When one impact of a neutral 15 eV Ar atom on amorphous Si₃N₄ bearing fluorine and NH in a rearranged geometry (0° incidence (along the normal), aimed 0.1 Å from the top Si atom, passing an F 0.6 Å above the top at 0.69 Å and an Si 0.8 Å below the top at 0.10 Å, slab temperature 0 K, at the time the force on the projectile peaks) is calculated with r²SCAN molecular dynamics (remark: one trajectory, not a mean; a learned potential made the glass), the force on the projectile is 16.9 eV/Å, the distance from the projectile to the nearest F atom is 1.74 Å, the depth of the projectile (below the host's highest atom, negative above it) is -1.98 Å and the kinetic energy of the projectile is 7.86 eV. When one impact of a neutral 15 eV Ar atom on bare germanium (100) with p(2×2) dimer buckling (at normal incidence, aiming point 0.1 Å from the highest Ge atom, line of incidence 0.10 Å from surface Ge and 1.87 Å from Ge at a depth of 1.6 Å, substrate at 0 K, when the force on the projectile peaks) is calculated with r²SCAN molecular dynamics (remark: one trajectory, not a mean), the force on the projectile is 29.4 eV/Å, the distance from the projectile to the nearest Ge atom is 1.64 Å and the kinetic energy of the projectile is 2.61 eV. We ran r²SCAN molecular dynamics on one impact of a neutral 25 eV Ar atom on Si(100)-(2×1), with one H on each dimer atom, after adding 5.1 HCl per nm² (incident along the surface normal, aim point 0.1 Å from the topmost Si, trajectory 1.65 Å from Cl (1.1 Å above the top) and 0.10 Å from a top Si, T = 0 K, at peak force on the projectile) (remark: one trajectory, not a mean) and found that its force on the projectile is 30.8 eV/Å, its distance from the projectile to the nearest Si atom is 1.62 Å, its depth of the projectile (below the host's highest atom, negative above it) is -1.48 Å and its kinetic energy of the projectile is 4.76 eV.